Calculated properties

We ran TASK on r2SCAN geometries on 1.56 at.% Mg-substituted Ge (Fd-3m, impurity density 6.8×10²⁰ cm⁻³) (non-SOC calculation, ordered array of neutral impurities, host at its undoped r2SCAN lattice constants, conduction band edge defined at L) (remark: not checked against measurements) and found that its energy of the conduction valley at Γ relative to the band edge (undoped host) is -0.077 eV, its change on doping in the energy of the conduction valley at Γ relative to the band edge is 0.017 eV, its energy of the conduction valley at 0.81 of the way from Γ to X relative to the band edge (undoped host) is 0.439 eV and its change on doping in the energy of the conduction valley at 0.81 of the way from Γ to X relative to the band edge is -0.026 eV.
We ran TASK on r2SCAN geometries on 0.781 at.% Be-substituted Ge (Fd-3m, impurity density 3.4×10²⁰ cm⁻³) (non-SOC calculation, ordered array of neutral impurities, host at its undoped r2SCAN lattice constants, conduction band edge defined at L) (remark: not checked against measurements) and found that its energy of the conduction valley at Γ relative to the band edge (undoped host) is -0.077 eV, its change on doping in the energy of the conduction valley at Γ relative to the band edge is 0.017 eV, its energy of the conduction valley at 0.81 of the way from Γ to X relative to the band edge (undoped host) is 0.439 eV and its change on doping in the energy of the conduction valley at 0.81 of the way from Γ to X relative to the band edge is -0.007 eV.